Calculated properties

the reaction H2O* → OH* + H* on Ir(111) precovered with 1.9 (EtCp) per nm², 1.61 nm² cell
functional: r2SCAN+rVV10//rev-vdW-DF2
remark: not checked against measurements
reaction energy with each species adsorbed separately: 0.20 eV

ScF₃(100) surface at its five-coordinated site, ligand transfer F* + AlCl(CH3)2 → CH3* + AlFCl(CH3), which hands CH3 to a top Sc atom (originally bonded to 5 F; already with 1 CH3 in place of as many F), cell area 1.62 nm²
functional: r2SCAN+rVV10
remark: not checked against measurements; other bonds change too
energy of the adsorbed products relative to the separated reactants, before desorption: -0.50 eV

amorphous Si₂N₂O surface bearing 1.7 NH₂ groups, 3.4 OH groups and 3.4 NH groups per square nanometer, etch step (*O)SiF3 + HF(g) + HF(g) → *OH + HF(g) + SiF4(g) (HF breaking the last Si-O back bond, with a second HF as the proton's relay; once the site has reacted with 2 HF; the site also has a dative bond to *NH2), the Si atom with initial neighbours F 1.64 Å, F 1.64 Å, F 1.67 Å, N 1.75 Å, O 1.77 Å, cleaving its 1.77 Å bond, 1.18 nm² slab cell
functional: rev-vdW-DF2//r2SCAN+rVV10
remark: not checked against measurements; its edge-sharing tetrahedra may be unusually reactive; one patch of a glass that a learned potential made; one site of one small amorphous model; the by-product is still bonded; the reference surface relaxed to a lower form; the surface is metastable, as it has a lower form
reaction energy ΔEr (free reactants to adsorbed products, desorption excluded): -0.97 eV
combined desorption energy of the two volatile products: 0.65 eV

COOH* decomposition to CO* and OH* over the Si-terminated (210) facet of HfSi (lattice parameters ordered b < c < a)
functional: r2SCAN+rVV10//rev-vdW-DF2
remark: not checked against measurements
reaction energy with each species adsorbed separately: -1.01 eV

dissociation of adsorbed P(CH₃)₃ into adsorbed P(CH₃)₂ and CH₃ on the (101) surface of θ-CuAl₂, Al/Cu-terminated
functional: r2SCAN+rVV10//rev-vdW-DF2
remark: not checked against measurements
reaction energy with each species adsorbed separately: -0.16 eV

reaction CH₃OH* + Cl* → CH₃O* + HCl* on Ru(0001) precovered with 5.9 Cl per nm², A = 1.02 nm²
functional: RPBE//rev-vdW-DF2
remark: not checked against measurements
reaction energy with each species adsorbed separately: 1.11 eV

elementary step CH₃OH* → CH₃O* + H* on Cl-covered Rh(211) with 5.6 preadsorbed Cl atoms per nm², A = 1.07 nm²
functional: r2SCAN+rVV10//rev-vdW-DF2
remark: not checked against measurements; the slab's lower magnetic state isn't used
reaction energy with each species adsorbed separately: 0.34 eV

reaction Zr(CH3CH(CH2)CH3)Cl3* → Zr(CH3C(CH2)CH3)Cl3* + H* on Al-terminated D023-ZrAl3(110)
functional: rev-vdW-DF2
remark: this method puts whole depositions too far uphill
reaction energy with each species adsorbed separately: 0.04 eV

conversion of the ring species cyclo[CCH₂CHCHCH]* to cyclo[CCHCHCHCH]* with release of H* onto Hf/N-terminated HfN(100)
functional: RPBE//rev-vdW-DF2
remark: not checked against measurements
reaction energy with each species adsorbed separately: -1.00 eV

H-Si(100) surface (2×1, 1 H on each dimer atom), etch step (*Si)2(*SiH)SiH + F2(g) → (*Si)2SiHF + *SiHF (F2 breaking the Si-Si dimer bond; doped with As; As in place of a subsurface Si, two bonds from the site), in-plane cell area of 1.18 nm²
functional: r2SCAN+rVV10
remark: not checked against measurements; a state is metallic, and so sensitive to the k-mesh; for very heavy doping, and the dopant's effect is uncertain by about 0.1 eV
E_rxn (product minus isolated reactants): -7.76 eV

splitting of adsorbed TaH₃ into adsorbed TaH₂ and one hydrogen adatom on the nitrogen-terminated (10-11) plane of epsilon-phase TaN
functional: r2SCAN+rVV10//rev-vdW-DF2
remark: this method puts whole depositions too far uphill
reaction energy with each species adsorbed separately: -0.23 eV

surface decomposition of SiBrI₂* to SiI₂* + Br* on the Si termination of Mo₅Si₃(110)
functional: optB88-vdW//rev-vdW-DF2
remark: not checked against measurements
reaction energy with each species adsorbed separately: -0.87 eV

TeO₂ glass, reaction Te-O + HF → Te-F + H-O of one molecule with one Te-O bond, for one 1.89 Å Te–O bond chosen for its low-energy transition state, attacked Te coordinated by 4 O, leaving O by 2 Te, Te–O–Te angle 107°
functional: rev-vdW-DF2 on r2SCAN+rVV10 geometries
remark: the same calculation in r2SCAN+rVV10 missed its lab check on reaction energies; a learned potential made the glass
energy change on reaction, starting from the free gas and the gas-free glass (negative when favoured): -0.57 eV

transfer of one H atom from adsorbed cyclo[CH₂CH₂CH₂CHCH] to the surface, giving cyclo[CH₂CH₂CHCHCH]*, on the aluminum-terminated (100) facet of NiAl
functional: r2SCAN+rVV10//rev-vdW-DF2
remark: not checked against measurements
reaction energy with each species adsorbed separately: -0.37 eV

HCHO(ads) → CH₂(ads) + O(ads) on Mo(110) at a CO precoverage of 12.5 nm⁻², A = 1.12 nm²
functional: r2SCAN+rVV10//rev-vdW-DF2
remark: not checked against measurements
reaction energy with each species adsorbed separately: -1.66 eV

α-cristobalite SiO2(101) with 4.9 single silanols per nm², etch step (*O)SiF3 + HF(g) + NH3(g) → *OH + NH3(g) + SiF4(g) (HF breaking the last Si-O back bond, with NH3 as the proton's relay; once the site has reacted with 2 HF), 1.63 nm² cell
functional: ωB97M-V//r2SCAN+rVV10 with a CCSD(T) cluster correction
remark: not checked against measurements
reaction energy ΔE = E(separated products) − E(separated reactants): -0.09 eV
energy of the adsorbed products relative to the separated reactants, before desorption: -0.91 eV
desorption energy (E_des) of both product molecules: 0.81 eV

AlN glass, reaction Al-N + H2S → Al-SH + H-N of one molecule with one Al-N bond, lowest-lying among such bonds considered
functional: rev-vdW-DF2 on r2SCAN+rVV10 geometries
remark: the same calculation in r2SCAN+rVV10 missed its lab check on reaction energies; a learned potential made the glass; the search is unsure in glasses with a metal; the attacked bond doesn't fully break
energy change on reaction, starting from the free gas and the gas-free glass (negative when favoured): 0.37 eV

Ru(CH₂C(CH)CH₂)(CO)₃* → Ru(CO)₃* + CH₂C(CH)CH₂* on the Al/Ru-terminated RuAl(110) surface
functional: rev-vdW-DF2
remark: this method puts whole depositions too far uphill; a ligand is bound by another atom than usual
reaction energy with each species adsorbed separately: 0.38 eV

Ni(tmeda)Cl₂* + Al(CH₃)₂* → Ni(tmeda)Cl* + Al(CH₃)₂Cl* on the Al-terminated Ni₂Al₃(10-11) surface, tmeda: tetramethylethylenediamine
functional: optB88-vdW//rev-vdW-DF2
remark: this method puts whole depositions too far uphill
reaction energy with each species adsorbed separately: -0.58 eV

otherwise uncovered (110) surface of InP, reaction H2(g) + Cl* → H* + HCl(g) (exchange with a surface group; the molecule's H atom bonds to the surface group's Cl atom, and the rest of the molecule stays on the surface) at a surface In atom, adjacent P-H group, surface supercell of 1.47 nm²
functional: ωB97M-V//r2SCAN+rVV10
remark: not checked against measurements
net reaction energy including product desorption, from separated reactants to separated products: 1.19 eV

Cu–CH₃N(CH₃)CH₂C(CH₃)O bond cleavage in Cu(CH₃N(CH₃)CH₂C(CH₃)O)*, giving Cu* and CH₃N(CH₃)CH₂C(CH₃)O*, on Al/Cu-terminated η2-CuAl(001) (axes b < c < a)
functional: RPBE//rev-vdW-DF2
remark: this method puts whole depositions too far uphill
reaction energy with each species adsorbed separately: -0.02 eV

reaction Ti(CH3CH(CH3)O)4* → Ti(CH3CH(CH2)O)(CH3CH(CH3)O)3* + H* on Si/Ti-terminated Ti5Si3(0001)
functional: rev-vdW-DF2
remark: this method puts whole depositions too far uphill; the program warned about an electronic state
reaction energy with each species adsorbed separately: -1.28 eV

otherwise hydrogen-covered germanium (110) surface, reaction Ga(CH3)2* + H* → GaCH3* + CH4(g) (elimination from an adsorbed fragment; the group's CH3 leaves with the other site's H) at two bonded surface atoms (Ge-Ga(CH3)2 and Ge-H), surface supercell of 1.36 nm²
functional: rev-vdW-DF2//r2SCAN+rVV10
remark: not checked against measurements
overall reaction energy, products separated: 0.20 eV
energy of reaction to the adsorbed products (desorption not included): 0.09 eV
desorption energy of the gaseous product: 0.12 eV

amorphous SnO2, reaction Sn-O + CH3OH → Sn-OCH3 + H-O of one molecule with one Sn-O bond, at one 2.09 Å bond picked for a low product, with the attacked Sn bonded to 6 O, and the leaving O to 3 Sn at angles of 106° and 124° to the bond
functional: r2SCAN+rVV10
remark: this method missed its lab check on reaction energies; a learned potential made the glass; other bonds change too; the search is unsure in glasses with a metal
energy change on reaction, starting from the free gas and the gas-free glass (negative when favoured): 0.19 eV